At the r2SCAN meta-GGA level, a crystalline Rh electrode on ZrO2, with 7 interfacial O atoms per nm² (remark: a learned potential made the glass; this method failed its lab check) shows an effective work function of 5.990 eV.

At the r2SCAN meta-GGA level, largely disordered Pb3Ru on amorphous Al2O3 with 7 O/nm² between them (remark: a learned potential made the glass; this method failed its lab check) shows an effective work function of 4.591 eV.